Ag$_{4}$SrBaO$_{4}$ (space group No. 119)
functional: PBE+D3(BJ)
remark: doubtful: it includes the strain energy of another functional's geometry
energy of mixing from BaAg2O2 and SrAg2O2 in the I41/amd structure: 6.414 meV/atom